Simulation summary

Q: What does r2SCAN+rVV10 give for the band of the Mo-Cl stretch of Cl bonded to Mo and Ru (mixed with the Ru-Cl stretch of Cl bonded to Mo and Ru; one mode per cell) at the reacting site after the step MoO2Cl2 → MoOCl2* + O* on pristine Ru(0001) slab (1.0 nm² surface cell) (remark: such values missed their lab check in r2SCAN+rVV10; the product may have lower forms)?
A: The harmonic wavenumber is 313 cm-1.

Q: What does rev-vdW-DF2 give for the band of the antisymmetric C-H stretch of CH3 bonded to O (4 modes per cell) at the reacting site after the step O-H* + SiPh(OMe)3 → O-SiPh(OMe)2* + MeOH on SiO2(101) (α-cristobalite, 4.9 single silanols/nm²) (1.6 nm² surface cell) (remark: such values missed their lab check in r2SCAN+rVV10; the product may have lower forms)?
A: The harmonic wavenumber (intensity-weighted mean) is 3021 cm-1.

Q: What does PBEsol at r2SCAN's lattice give for a N–H defect pair (N(O)–H(i)) in o-hafnium dioxide (Pca2_1) (charge 0, at a 3-fold site of O, C1 symmetry, local vibrational mode: the 3rd highest of 3, a bend or wag of H across its bond to N) (remark: may lie within the host's longitudinal optical band)?
A: The harmonic wavenumber is 791 cm-1.

Task: estimate the rev-vdW-DF2 result for the band of the Si-H stretch of SiH bonded to three Si (one mode per cell) at the reacting site after the step Ge2H6(g) → Ge2H5* + H* (at neighbouring atoms of two dimers in one row (bare Si and bare Si)) on pristine Si(001)(2×1) (2.4 nm² surface cell) (remark: the product may have lower forms).
Answer: harmonic wavenumber 2056 cm-1

Q: What does GGA-PBEsol give for the band of the bend of OH bonded to Zn (mixed with the torsion of OH2 bonded to Zn; 4 modes per cell) on hydroxylated wurtzite ZnO(10-10), with 3.0 terminal OH, 3.0 bridging OH and 3.0 H2O per nm² (1.3 nm² cell) (remark: such values missed their lab check in r2SCAN+rVV10)?
A: The harmonic wavenumber (intensity-weighted mean) is 710 cm-1.

Task: estimate the RPBE at r2SCAN's lattice result for Si on C's site next to interstitial O in 4H-SiC (P63mc) (4H polytype, charge +2, C1 symmetry, local vibrational mode: the 2nd highest of 5, mostly of atoms other than the defect's O and Si, in a phonon gap) (remark: its lab check passed, but had no case like this).
Answer: harmonic wavenumber 696 cm-1

Task: estimate the r2SCAN+rVV10 result for the band of the scissor of NH2 bonded to Hf and Si (one mode per cell) at the reacting site after the step N-H* + Hf(NEtMe)4 → N-Hf(NEtMe)3* + HNEtMe on (0001)-oriented β-Si3N4 with 6.0 NH2 and 6.0 NH surface species per nm² (1.5 nm² surface cell) (remark: such values missed their lab check in r2SCAN+rVV10; the product may have lower forms).
Answer: harmonic wavenumber 1573 cm-1 and harmonic wavenumber with D in place of H 1167 cm-1